| crystal | theory | remark | ΔH$_{rxn}$ at 298 K [kJ/mol] |
|---|---|---|---|
| gas-phase ligand-exchange reaction RuHF$_4$ + AlH$_3$ → RuH$_2$F$_3$ + AlH$_2$F | r2SCAN-D4//ωB97X-D3(BJ) | not checked against measurements; a species has a lower, rearranged form; a species is a high-lying doublet, not what would really form | -55.6 |